Calculated properties

Calculations on F on O's site next to Hf on Al's site in θ-Al2O3 (space group C2/m) (charge -1, spin 1/2, on the O site with 3 Al at a mean 1.83 Å and the Al site with 6 O at a mean 1.93 Å, about C1 symmetry, nucleus: O with 3 Al at 1.76 to 1.81 Å, 3.26 Å from the atom with the most spin) with HSE06 yield a principal ¹⁷O hyperfine value (smallest in size) of -37.3 MHz, a principal ¹⁷O hyperfine value (middle in size) of -37.9 MHz, a principal ¹⁷O hyperfine value (largest in size) of -57.9 MHz and a core-polarization part of the isotropic ¹⁷O hyperfine coupling of 4.47 MHz.